Simulation summary

NiAl6 [R-3m], under biaxial strain of -1.2% in the (0001) plane
functional: DFT (PBEsol)
strain along the (0001) plane normal: 0.759 %

Ti7V [P-6m2], under biaxial strain of -1% in the (0001) plane
functional: DFT (PBEsol)
strain along the (0001) plane normal: 0.989 %

TiNb3Ru8Al4 [R-3m], +1.2% biaxial strain in the (0001) plane
functional: DFT (PBEsol)
strain along the (0001) plane normal: -0.961 %

ordered Si0.5Sn0.5 [P3m1], under biaxial strain of -1.5% in the (0001) plane
functional: DFT (PBE)
strain along the (0001) plane normal: 0.590 %

CrFe3O6 [R3], under biaxial strain of +2% in the (0001) plane
functional: DFT (PBE)
strain along the (0001) plane normal: -1.802 %

S [P3221], +1.5% biaxial strain in the (0001) plane
functional: r²SCAN+D3(BJ)
strain along the (0001) plane normal: -0.112 %

Mn4O3S3 [R32], under biaxial strain of +3% in the (0001) plane
functional: DFT (PBE)
strain along the (0001) plane normal: -2.219 %

La2ScAlO6 [R-3], under biaxial strain of +1.6% in the (0001) plane
functional: DFT (PBEsol)
strain along the (0001) plane normal: -1.030 %

RuCo3Si4 [R3], +1% biaxial strain in the (0001) plane
functional: DFT (PBE)
strain along the (0001) plane normal: -0.778 %

W3VS7Se [P3m1], under biaxial strain of -2.4% in the (0001) plane
functional: PBE+D3(BJ)
strain along the (0001) plane normal: 0.787 %

alpha-quartz SiO2 [P3121], under biaxial strain of -2% in the (0001) plane
functional: DFT (PBEsol)
strain along the (0001) plane normal: 0.406 %

Au4Ag5Sn3 [P3m1], -1.2% biaxial strain in the (0001) plane
functional: DFT (PBEsol)
strain along the (0001) plane normal: 1.259 %

rhombohedral BiFeO3 [R3c], under biaxial strain of +1% in the (0001) plane
functional: DFT (PBE)
strain along the (0001) plane normal: -0.672 %

Sc2GeSb2Se7 [P-3m1], under biaxial strain of +1.5% in the (0001) plane
functional: rev-vdW-DF2
strain along the (0001) plane normal: -1.173 %

Ba3FeN3 [P63/m], under biaxial strain of -3% in the (0001) plane
functional: DFT (PBEsol)
strain along the (0001) plane normal: 2.111 %

In6GaSb7 [R3m], +1.6% biaxial strain in the (0001) plane
functional: DFT (PBE)
strain along the (0001) plane normal: -0.868 %